{"formula": "the reaction HCOOH* + Cl* → HCOO* + HCl* on Co(0001)", "xc": "r2SCAN+rVV10//rev-vdW-DF2", "remark": "the same calculation in rev-vdW-DF2 missed its lab check", "activation energy E_a (reference: reactants adsorbed separately) [eV]": 1.16}
{"formula": "nitrogen substituting for oxygen in amorphous indium gallium zinc oxide (In:Ga:Zn = 2:1:2)", "case": "on a fourfold O site with Zn (1.93, 1.93 Å) and In (2.16, 2.22 Å) neighbors in the pristine host, Fermi energy at the conduction band edge, with respect to ½N2 and ½O2", "xc": "DD-PBE0", "remark": "a learned potential made the glass; not checked against measurements, and a related check on crystals missed; a single hole may be bound too weakly; one site in one model", "defect formation energy, q = 0 [eV]": 5.01}
{"formula": "Si–O bond cleavage in SiF3-OSi(OH)3 (a cluster model of SiO2) by F⁻ in aqueous solution", "case": "3 additional explicit water molecules, 1 M etchant, associative pathway, not the lowest path found", "xc": "ωB97M-V/SMD//B3LYP-D4", "remark": "this method missed its lab check; rough, as a constrained structure stands in for a saddle", "Gibbs free energy barrier at 25 °C (largest rise from the reactants or any preceding minimum) [kJ mol⁻¹]": 51.9}
{"formula": "dissociation of adsorbed SiH2OC(CH3)(CHC(CH3)(O)) into adsorbed SiHOC(CH3)(CHC(CH3)(O)) and an adsorbed H atom on the (321) surface of Mo", "xc": "r2SCAN+rVV10//rev-vdW-DF2", "remark": "not checked against measurements", "reaction energy with each species adsorbed separately [eV]": -0.53}
{"formula": "the reaction RhH* → Rh* + H* on Si-terminated MnP-type RhSi(011) (axes b < a < c)", "xc": "r2SCAN+rVV10//rev-vdW-DF2", "remark": "the same calculation in rev-vdW-DF2 missed its lab check", "activation energy from the adsorbed reactant [eV]": 0.74}
{"formula": "CF adsorbate on non-crystalline SiO2 with an areal density of 4.1 OH groups per nm²", "case": "intact molecule, surface coverage 0.69 nm^-2", "xc": "r2SCAN+rVV10", "remark": "one small patch, and a learned potential made the glass; the surface is metastable, as it has a lower form; at best metastable, as a reacted form is lower in r2SCAN+rVV10", "slab deformation energy [eV]": 0.10, "deformation energy of the adsorbate [eV]": 0.00, "adsorbate-surface interaction energy E_int at the adsorbed geometry [eV]": -0.60, "non-local dispersion part of the adsorption energy [eV]": -0.08, "ZPE change on adsorption [eV]": 0.04, "maximum adsorbate vibrational wavenumber (harmonic approximation) [1/cm]": 1275}
{"formula": "hydroxylated (-111) face of monoclinic-phase ZrO2 bearing 4.5 bridging OH groups per square nanometer", "case": "adsorbed product of the step O-H* + MoO2Cl2 → O-MoO2Cl* + HCl, surface concentration Γ = 0.75 nm⁻²", "xc": "r2SCAN on r2SCAN+rVV10 geometries", "remark": "the product may have lower forms", "change in the vacuum energy level from the adsorbate-free to the adsorbate-covered surface [eV]": 0.57}
{"formula": "gas-phase reaction SiMe3(NHiPr) → SiHMe3 + HN=CMe2", "xc": "transition-state theory on ωB97M(2)//PBE0-D3(BJ)", "remark": "not checked against measurements", "base-10 logarithm of the high-pressure limiting rate constant (in s⁻¹) at 200 °C": -22.9, "base-10 logarithm of the high-pressure limiting rate constant (in s⁻¹) at 300 °C": -16.6, "base-10 logarithm of the high-pressure limiting rate constant (in s⁻¹) at 400 °C": -12.3}
{"formula": "Y2Ni2Sn", "sg": "Immm", "case": "structure optimized with r2SCAN, axes chosen so that c > b > a", "xc": "LAK", "Sharvin conductance per unit area through the (001) plane [×10¹⁵ S/m²]": 0.521, "Sharvin conductance per unit area through the (100) plane [×10¹⁵ S/m²]": 0.547, "Sharvin conductance per unit area through the (010) plane [×10¹⁵ S/m²]": 0.378, "Sharvin conductance per unit area through the (110) plane [×10¹⁵ S/m²]": 0.493, "Sharvin conductance per unit area through the (101) plane [×10¹⁵ S/m²]": 0.545, "Sharvin conductance per unit area through the (011) plane [×10¹⁵ S/m²]": 0.430}
{"formula": "aqueous cleavage of the B-O bond of [B(OH)F2-OSiH3]⁻ (a cluster model of borosilicate glass) by HF with H3O⁺", "case": "3 further explicit waters, etchant at 1 mol/L, its parts already together, dissociative path", "xc": "ωB97M-V/SMD//B3LYP-D4", "remark": "this method missed its lab check; no saddle was found, so a constrained structure stands in for it", "free energy of the second transition state (B–F bond formation and hydrogen transfer) with respect to the isolated reactants at 25 °C [kJ mol⁻¹]": 36.5}
{"formula": "wurtzite AlN with Mg on 25% of the cation sites and Zr on 25% of the cation sites, with the dopants filling whole columns along c", "case": "stress-free, Al24Mg12Zr12N48 cell", "xc": "DFT-r2SCAN", "static k value perpendicular to the c-axis at fixed strain": 9.76, "static k value along c at fixed strain": 17.07}
{"formula": "oxygen vacancy near the Si2N2O/Si(001) interface", "case": "interface 2, depth 2.8 Å into a-Si2N2O, 2 silicon neighbors", "xc": "DFT-HSE06", "remark": "one site in one model; one charge is only metastable; this method missed its lab check; includes rebonding", "mass-weighted distortion ΔQ (+1/0) [amu^½ Å]": 11.4}
{"formula": "CuAl2", "sg": "I4/mcm", "case": "freestanding (110) thin film (t = 0.57 nm), 5 atomic layers, Al termination on both faces, as-cut d_12 = 1.35 Å to the subsurface Al layer, ordered F overlayer on the top face, coverage 4.9 atoms nm⁻², T = 300 K, I ∥ [1-1-1]", "xc": "PBEsol on rescaled r2SCAN geometries", "remark": "not checked against measurements", "G_ball/W (ΔE_F = -0.2 eV) [G₀/nm]": 4.33, "G_ball/W (ΔE_F = -0.1 eV) [G₀/nm]": 4.74, "G_ball/W (ΔE_F = +0.1 eV) [G₀/nm]": 5.32, "G_ball/W (ΔE_F = +0.2 eV) [G₀/nm]": 4.43}
{"formula": "a-InGaZnO4 (low density, 4.75 g/cc)", "case": "In atom (bonded to 5 O; 2.49 Å from the defect) at an O vacancy (charge +2; the missing O was bonded to 3 In; nearest metals In at 2.3 Å, In at 2.5 Å, In at 2.7 Å, Ga at 3.2 Å and Ga at 3.6 Å)", "xc": "DFT-r2SCAN", "remark": "not checked against measurements; a learned potential made the glass; without the cell's charged background, about 0.2 eV higher per unit of positive charge; with the core hole its sign may differ", "In 1s binding energy shift in the initial-state approximation, relative to the In mean in the pristine film [eV]": 0.53, "initial-state ΔBE(In 1s) vs. the same atom without the defect [eV]": 0.72}
{"formula": "Ga3≡N• dangling bond near the Al2O3/GaN(0001) interface", "case": "1.1 Å into the GaN from interface 2, the N face, (000-1), of GaN against Al2O3, total charge 0, reaction: N• + H2 → N-H + H", "xc": "LC-ωPBE", "remark": "one path at one site in one model; the released atom ends up bonded, not free; a doubtful saddle; no saddle lies above both ends; not checked against measurements", "apparent activation energy relative to the separated neutral dangling bond and gas-phase H2 [eV]": 0.71}
{"formula": "Ga solute atom at the [001] symmetric tilt Σ5 (310) grain boundary in face-centred cubic Cu", "case": "A = 0.81 nm² per solute", "xc": "DFT-r2SCAN", "remark": "not checked against measurements", "ΔE_seg,FS from substitutional bulk Cu, minimum-energy site on either fracture surface, negative if bound [eV]": -0.49}